DFT results

* a-SiO2 with 4.1 OH/nm², reaction O-H* + SiMe3(OEt) → O-SiMe3* + EtOH (first ligand exchange), 1.45 nm² surface cell: r²SCAN+rVV10 (remark: one patch of a glass that a learned potential made) d(H–O) at the TS (bond formed) 0.98 angstrom, d(Si–O) at the TS (bond formed) 2.11 angstrom, TS bond length of the O–H bond that is cleaved 1.87 angstrom, TS bond length of the Si–O bond that is cleaved 1.83 angstrom, lower bound on the TS imaginary frequency 112 cm^-1
* amorphous In-Ga mixed oxide with a molar In-to-Ga ratio of 3:1, In atom (bonded to 5 O and 1 H; to 6 O without the defect; 2.25 Å from the defect) at an O vacancy holding one H (charge -1; as H on metal; the missing O was bonded to 3 In and 1 Ga; nearest metals Ga at 1.6 Å, In at 2.3 Å, In at 2.6 Å, In at 3.0 Å and In at 3.6 Å): LAK on r²SCAN geometries (remark: such values missed their lab check, which had only other elements; a learned potential made the glass; it may ionize in a larger cell; metals trap two of the electrons, and in HSE06 such forms are almost never as stable as charge +1) quadrupole coupling constant C_Q of ¹¹⁵In -291 MHz
* clean (110) surface of tungsten, HfCl4 adsorbed on a full inhibitor layer of pyrrole (bound by pyrrole → C4H4N* + ½ H2; 4.7 per nm²), less one molecule per cell,, supercell area 1.48 nm², p_gas = 10 Pa: transition-state theory on r²SCAN+rVV10 (remark: not checked against measurements; with estimated vibrations) lg θ_eq for molecular adsorption at 250 °C, with no reactions considered -0.2
* hexagonal La2O3 [P-3m1], Sb at the La position, q = 0: r2SCAN (remark: such values missed their lab check) initial-state ΔE_B(O 1s) w.r.t. perfect crystal (avg. of 3 atoms at r = 2.1 Å from defect center, lower-valued of 2 site types at this r) 0.39 eV, initial-state ΔE_B(O 1s) w.r.t. perfect crystal (one atom at r = 2.1 Å from defect center, higher-valued of 2 site types at this r) 0.49 eV, O 1s binding energy shift relative to defect-free bulk in the initial-state approximation (single atom 3.1 Å from the defect centre) -0.22 eV, initial-state chemical shift of the O 1s binding energy with respect to the defect-free host, averaged over 2 atoms located 3.2 Å from the center of the defect -0.21 eV, O 1s binding energy shift relative to defect-free bulk in the initial-state approximation (single atom 3.9 Å from the defect centre) -0.01 eV
* H interstitial near the Al2O3/GaN(0001) interface, 5.1 Å into the amorphous Al2O3 from interface 1, the Ga face, (0001), of GaN against Al2O3, bonded to 1 O at charge +1, bonded to 1 Al at charge -1, Fermi level at the VBM of GaN, against H2 molecules: HISS (remark: one site in one model; not checked against measurements) defect formation energy in charge state -1 3.86 eV
* reaction cod* + O* → cyclo[CCH2CH2CHCHCH2CH2CH]* + OH* on Rh(211), cod: 1,5-cyclooctadiene: r²SCAN+rVV10//rev-vdW-DF2 (remark: not checked against measurements; the slab's lower magnetic state isn't used) energy change of the surface reaction, each species adsorbed on its own -0.44 eV
* Zr-substituted perovskite BaTiO3 (1 Zr on Ti sites per 8 formula units), sp. gr. R3m, zero-stress lattice held fixed, one domain at 0 K, pseudocubic a, b, c from shortest to longest: LDA (remark: the same calculation in r2SCAN+rVV10 missed its lab check; seems to include a switch that may be irreversible; the cell is polar, so this may be a frozen ferroelectric's response) dielectric constant along c between fields of ±1 MV/cm 238, electric polarisation induced by a 1 MV/cm field in the less polarisable sense of the c axis 4.16 μC cm⁻², energy storage density at 1 MV/cm in the stiffer direction along the c axis 1.99 J/cm³, P(1 MV/cm) − P(0) along c in the softer sense 37.79 μC cm⁻², stored energy density W at E = 1 MV/cm (E ∥ c, softer sense) 2.94 J/cm³
* elementary step SiBr3N(CH3)2* + * → SiBr2N(CH3)2* + Br* on C54-TiSi2(111) with Si termination: rev-vdW-DF2 (remark: this method missed its lab check) activation barrier relative to the adsorbed reactant 0.54 eV, saddle-point energy with respect to the gaseous reactant -0.20 eV
* amorphous In-Zn mixed oxide with a molar In-to-Zn ratio of 1:3, Zn atom (bonded to 3 O; to 4 O without the defect; 1.77 Å from the defect) at an O vacancy holding one H (charge -1; as H on metal; the missing O was bonded to 1 In and 3 Zn; nearest metals In at 1.4 Å, Zn at 1.8 Å, Zn at 2.1 Å, Zn at 2.7 Å and Zn at 3.3 Å): r2SCAN (remark: not checked against measurements; a learned potential made the glass; it may ionize in a larger cell; metals trap two of the electrons, and in HSE06 such forms are almost never as stable as charge +1; without the cell's charged background, about 0.2 eV higher per unit of positive charge; with the core hole its sign may differ) initial-state chemical shift of the Zn 1s binding energy from its mean in the defect-free film 0.58 eV, initial-state chemical shift of the Zn 1s XPS binding energy from the same atom's defect-free value 0.74 eV
* Si–O bond cleavage in Si(OSiH3)2F-OSiH3 (a cluster model of SiO2) by HCl in aqueous solution, 3 additional explicit water molecules, 1 M preassociated etchant, associative pathway: LC-ωPBE-D3(BJ)/SMD//B3LYP-D4 (remark: this method missed its lab check) G(reactant complex) − G(separated reactants) at 25 °C 23.4 kJ/mol, relative Gibbs energy of the intermediate adduct (25 °C, separated reactants taken as zero) 78.3 kJ/mol, G(TS2) − G(separated reactants) for Si–O bond breaking with H transfer at 25 °C 89.0 kJ/mol, free energy of the product complex with respect to the isolated reactants at 25 °C 73.8 kJ/mol
* gaseous IrFCl⁺, quintet, cation of: chlorofluoroiridium: r²SCAN-D4//ωB97X-D3(BJ) (remark: the triplet is spin-contaminated, so the true gap may differ much) ΔE_elec(triplet − quintet) 0.35 eV
* ZrCpCl adsorbed on Si-terminated ZrSi2(021) (axes c < a < b): rev-vdW-DF2 (remark: this method missed its lab check) formation energy taking Zr(s), CH4(g), HCl(g) and H2(g) as the reference states 1.23 eV
* gas-phase DEA channel SiF4(py) + e⁻ → F⁻ + SiF3(py), py: pyridine: ωB97M-V//ωB97X-D3(BJ) (remark: not checked against measurements) thermodynamic threshold energy at 0 K 2.33 eV
* Si2N2O with an amorphous structure, reaction Si-N + HF → Si-F + H-N of one molecule with one Si-N bond, a single 1.63 Å bond, picked for its low TS energy, between the attacked Si (bound to 3 N, 1 O) and the leaving N (bound to 2 Si, bond angle 126°): PBE0-D3(BJ) on r²SCAN+rVV10 geometries (remark: the same calculation in r2SCAN+rVV10 missed its lab check on reaction energies; a learned potential made the glass; the molecule splits at another bond first; the attacked bond doesn't fully break) ΔE_r with respect to the isolated gas molecule and the empty glass host (exothermic if < 0) -0.78 eV
* orthorhombic ZrSi [Cmcm]: RPBE (remark: not checked against measurements) Schottky formation energy per f.u. (isolated vacancies) 4.20 eV, E_f of an antisite pair at infinite separation 7.77 eV, E_FP(Zr) for a non-interacting vacancy and interstitial 10.82 eV, E_FP(Si) for a non-interacting vacancy and interstitial 6.45 eV
* Si(001) 2×1 surface, H-terminated away from the reaction site, with one P atom in the nearest top-layer site of the same kind not bonded to the reaction site, reaction SiH2Cl2(g) → SiH2Cl* + Cl* (dissociative adsorption) at the two atoms of one dimer (bare Si and bare Si), no H on P, 2.36 nm² surface cell: HSE06-D3(BJ)//r²SCAN+rVV10 (remark: not checked against measurements) energy of adsorption before reaction, with negative values for bound states -0.55 eV, reaction energy relative to the separated reactants -2.58 eV